a free-standing (101) film of 5 cation layers cut from tetragonal (P42/nmc) HfO2, indexed on a 3.6 × 3.6 × 5.2 Å cell, with 1 × (O replaced by 2 Cl) on each face per 45 Å² cell by r2SCAN on r2SCAN+rVV10 geometries (remark: not checked against measurements) → surface energy (mean of both faces, relative to the crystal and free HCl and H2O at 0 K) 0.6 J/m2, energy relative to the bulk monoclinic (P21/c) phase and free HCl and H2O at 0 K 305.7 meV per cation, energy of the crystal that it was cut from relative to the bulk monoclinic (P21/c) phase 147.5 meV per cation, energy change from the bare film (per O replaced by 2 Cl, taking up HCl and giving off H2O, negative if favorable) -2.089 eV, magnitude of the difference between its faces' vacuum levels 0.00 eV
free-standing (100)-oriented anatase TiO2 film (I41/amd, 7 cation layers thick), without adsorbed species by PBEsol on r2SCAN+rVV10 geometries (remark: not checked against measurements) → surface energy (mean of both faces) 0.7 J/m2, magnitude of the difference between its faces' vacuum levels 0.00 eV
free-standing Hf0.5Zr0.5O2 slab (parent phase: monoclinic P21/c, orientation: (111), cation layers: 5), alternating planes of hafnium and zirconium, oxygen atoms added as peroxide, 4 on each face per 49 Å² cell by PBEsol on r2SCAN+rVV10 geometries (remark: not checked against measurements) → surface energy (mean of both faces, relative to the crystal and free O2 at 0 K) 1.8 J/m2, energy relative to the bulk monoclinic (P21/c) phase and free O2 at 0 K 554.4 meV per cation, energy change from the bare film (per O added as a peroxide, taking up O2, negative if favorable) 0.362 eV, magnitude of the difference between its faces' vacuum levels 0.13 eV
wurtzite GaN (11-20) slab model (space group P63mc, 3 cation layers, no substrate), without adsorbed species by r2SCAN+rVV10 (remark: not checked against measurements) → surface energy (mean of both faces) 2.3 J/m2, energy relative to the bulk wurtzite (P63mc) phase 1345.8 meV per cation, magnitude of the difference between its faces' vacuum levels 0.00 eV
a free-standing (111) film of 3 cation layers cut from monoclinic (P21/c) ZrO2, bare by HSE06 on r2SCAN+rVV10 geometries (remark: not checked against measurements) → surface energy (mean of both faces) 1.2 J/m2, energy relative to the bulk monoclinic (P21/c) phase 630.7 meV per cation, magnitude of the difference between its faces' vacuum levels 0.00 eV
Ni2Si (Pnma), (012) surface, outer planes as cut: Si/Si/Ni/Ni at depths of 0.0/0.1/0.4/0.5 Å, axes: 5.0 × 3.7 × 7.0 Å by optB88-vdW//rev-vdW-DF2 (remark: not checked against measurements) → surface energy (at mid-range chemical potentials) 2.0 J/m2
(110)-cut slab of B1-MgO (Fm-3m) with 10 cationic layers and vacuum on both sides, 2×2 cell, with 1 × (O replaced by 2 Cl) on each face per 50 Å² cell by PBEsol on r2SCAN+rVV10 geometries (remark: not checked against measurements) → surface energy (mean of both faces, relative to the crystal and free HCl and H2O at 0 K) 1.4 J/m2, energy relative to the bulk rock salt (Fm-3m) phase and free HCl and H2O at 0 K 217.1 meV per cation, energy change from the bare film (per O replaced by 2 Cl, taking up HCl and giving off H2O, negative if favorable) -2.975 eV, magnitude of the difference between its faces' vacuum levels 0.01 eV
6-cation-layer rutile (P42/mnm) GeO2(101) slab in vacuum, 2×1 lateral supercell (A = 46 Å²), top and bottom surfaces each carrying 1 H2O by r2SCAN+rVV10 (remark: this method missed its lab check) → surface energy (mean of both faces, relative to the crystal and free H2O at 0 K) 1.4 J/m2, energy change from the bare film (per H2O taken up, negative if favorable) -1.789 eV
(110)-cut slab of B1-ZnO (Fm-3m) with 3 cationic layers and vacuum on both sides, without adsorbed species by PBEsol on r2SCAN+rVV10 geometries (remark: not checked against measurements; unsure, as the film's gap is nearly or fully closed in r2SCAN+rVV10; it may have no barrier to the lower form; only metastable) → surface energy (mean of both faces) 1.8 J/m2, energy relative to the bulk wurtzite (P63mc) phase 1176.7 meV per cation, magnitude of the difference between its faces' vacuum levels 0.00 eV
titanium monosilicide (TiSi) (Pnma, no. 62), (111) face, outer planes as cut: Ti/Si/Ti/Ti at depths of 0.0/0.1/0.4/0.7 Å, axes: 6.5 × 3.6 × 5.0 Å by optB88-vdW//rev-vdW-DF2 (remark: not checked against measurements) → surface energy (at mid-range chemical potentials) 2.4 J/m2